{"formula": "Mg2CrMn3S8", "sg": "R-3m", "case": "As substituting for S (next to 1 Mg and 3 Mn), 1 in 16", "xc": "HSE", "N(E) within ~0.4 eV of EF [states/eV per atom]": 0.221, "spin polarisation near the Fermi level [%]": 99.95, "cell spin magnetic moment [Bohr magnetons]": 29, "maximum local spin moment [Bohr magnetons]": 4.189}
{"formula": "La₅As₄Bi", "sg": "#139", "case": "(110) facet, film thickness 6.2 Å", "xc": "HSE12s", "IP [eV]": 3.86}
{"formula": "GeS", "sg": "#11", "measured": "GeS (Pnma): band gap 1.7 eV (approximate value)", "xc": "LDA (VWN)", "computed largest energy gap near the Fermi level [eV]": 0.420, "computed energy gap between occupied and unoccupied states [eV]": 0.420}
{"formula": "W₂MoCo₃", "sg": "#25", "case": "neutral vacancy on the Mo sublattice, supercell size: 36 atoms", "xc": "r²SCAN", "N(E) within ~0.4 eV of EF [states/eV per atom]": 0.848, "spin polarisation near the Fermi level [%]": -23.41, "cell spin magnetic moment [Bohr magnetons]": 22.94, "maximum local spin moment [Bohr magnetons]": 1.658}
{"formula": "CaNi₄Sb₂", "sg": "#140", "case": "(100) facet, film thickness 7.6 Å", "xc": "HSE", "remark": "doubtful: it includes the strain energy of another functional's geometry", "surface energy σ [J/m²]": 1.29}
{"formula": "Ga₂AlPAs₂", "sg": "#5", "case": "Ge substituting for Ga (next to 3 As and 1 P), site fraction 1/12", "xc": "LDA", "computed largest energy gap near the Fermi level [eV]": 0.666, "computed energy gap between occupied and unoccupied states [eV]": 0.000}
{"formula": "NbW₂MoS₈", "sg": "#25", "case": "Ta substituting for W (site 2 of 2), site fraction 1/4", "xc": "rev-vdW-DF2", "N(E) within ~0.4 eV of EF [states/eV per atom]": 0.432}
{"formula": "SrPt₂InSb", "sg": "#11", "case": "(100) facet, film thickness 9.4 Å", "xc": "HSE", "remark": "doubtful: it includes the strain energy of another functional's geometry", "surface energy σ [J/m²]": 0.75}
{"formula": "CoAg", "sg": "P3m1", "xc": "r²SCAN", "unit-cell parameter a [Å]": 2.711, "length of lattice vector c [Å]": 8.900, "ρ [g/cm^3]": 9.781, "mean distance to the closest neighbouring atom [Å]": 2.543, "minimum atomic pair distance r_min [Å]": 2.376}
{"formula": "SrNiSi₂", "sg": "#166", "case": "(101̄0) facet, film thickness 4.5 Å", "xc": "r2SCAN+rVV10", "remark": "doubtful", "N(E) within ~0.2 eV of EF [states/eV per atom]": 0.492}
{"formula": "BaSrSi", "sg": "F-43m", "case": "(110) surface, 10.9 Å film", "xc": "HSE", "electron affinity (EA) [eV]": 2.32}
{"formula": "HfTiZn₂", "sg": "#123", "case": "W substituting for Ti, site fraction 1/8", "xc": "HSE", "computed energy gap between occupied and unoccupied states [eV]": 0.000}
{"formula": "YHfNi₂Al₄", "sg": "#38", "case": "(010) facet, film thickness 4.1 Å", "xc": "AM05", "remark": "doubtful: it includes the strain energy of another functional's geometry", "surface energy σ [J/m²]": 2.02}
{"formula": "Ag2HfS2Te", "sg": "C2/m", "xc": "GGA-PBEsol", "remark": "doubtful", "effective mass of electrons [m0]": 0.24}
{"formula": "ZrSn₃Se₈", "sg": "#2", "case": "Bi substituting for Sn (site 1 of 2), site fraction 1/6", "xc": "r2SCAN+rVV10", "computed energy gap between occupied and unoccupied states [eV]": 0.000}
{"formula": "TiSe₂", "sg": "#166", "case": "freestanding sheet, 3L", "xc": "rVV10", "remark": "doubtful", "WF [eV]": 5.47}
{"formula": "TaPd₉InGa", "sg": "#139", "xc": "GGA-PBEsol", "cell volume per atom [Å³/atom]": 15.0}
{"formula": "LaLuS₃", "sg": "#62", "xc": "r²SCAN", "effective mass of electrons [m0]": 1.15}
{"formula": "TaGe", "sg": "#198", "case": "(001) facet, film thickness 10.2 Å", "xc": "HSE12", "N(E) within ~0.2 eV of EF [states/eV per atom]": 0.236}
{"formula": "Ni3Ti-type TiPt₃", "case": "Sr substituting for Ti (site 2 of 2), site fraction 1/12", "xc": "MS2", "N(E) within ~0.4 eV of EF [states/eV per atom]": 0.468}
{"formula": "Hf₂V₂C₃", "sg": "#12", "xc": "r²SCAN", "N(E) within ~0.2 eV of EF [states/eV per atom]": 0.379}
{"formula": "HfTi2GeO8", "sg": "Pm", "xc": "HSE", "computed largest energy gap near the Fermi level [eV]": 4.558, "computed energy gap between occupied and unoccupied states [eV]": 4.558}
{"formula": "CdHgSeTe", "sg": "#160", "case": "(112̄0) facet, film thickness 4.5 Å", "xc": "LDA", "IP [eV]": 5.51}
{"formula": "BaIr4Ge6", "sg": "I-42m", "case": "neutral Ge vacancy (site 1 of 2), 33-atom cell", "xc": "r²SCAN", "average outward breathing displacement of the defect's nearest neighbours [Å]": 0.179, "maximum host-atom displacement [Å]": 0.265}
{"formula": "SrAu3Si2", "sg": "C2/m", "case": "(100) surface, 14.6 Å film", "xc": "HSE", "computed band gap Eg [eV]": 0.00}
{"formula": "TlCdZrF₇", "sg": "#63", "case": "neutral Tl on the Zr site, supercell size: 40 atoms", "xc": "r²SCAN", "cell spin magnetic moment [Bohr magnetons]": 1, "maximum local spin moment [Bohr magnetons]": 0.201}
{"formula": "MnFe₁₄Ge", "sg": "#65", "case": "neutral vacancy on the Fe sublattice (site 6 of 6), supercell size: 32 atoms", "xc": "SOGGA", "N(E) within ~0.4 eV of EF [states/eV per atom]": 1.058, "spin polarisation near the Fermi level [%]": 0.98, "cell spin magnetic moment [Bohr magnetons]": 67.18, "maximum local spin moment [Bohr magnetons]": 2.773}
{"formula": "InNiBi", "sg": "F-43m", "case": "(110) surface, 11.2 Å film", "xc": "MACE-MPA-0 (machine-learned potential)", "surface energy σ [J/m²]": 0.52}
{"formula": "NiAs-type AlAs", "sg": "#194", "case": "Na substituting for Al, Na doping level: 4.17%", "xc": "PBEsol+D3(BJ)", "N(E) within ~0.4 eV of EF [states/eV per atom]": 0.314}
{"formula": "CsBH₄", "sg": "#216", "case": "(001) facet, film thickness 7.2 Å", "xc": "HISS", "computed direct band gap [eV]": 7.197}
{"formula": "TaWMo₂P₄", "sg": "#156", "xc": "HSE", "N(E) within ~0.4 eV of EF [states/eV per atom]": 0.325}
{"formula": "MgHg3Zn2Te6", "sg": "P3m1", "case": "neutral Zn vacancy (site 1 of 2), 36-atom cell", "xc": "GGA-PBEsol", "average outward breathing displacement of the defect's nearest neighbours [Å]": -0.085, "maximum host-atom displacement [Å]": 0.226}